Calculated properties

formula & symmetry & case & functional & calculated energy band gap [eV] \\
\hline
InCdGaF6 & P312 & biaxially strained by +1.2% in the (0001) plane & GW (G0W0 from HSE06) & 5.83 \\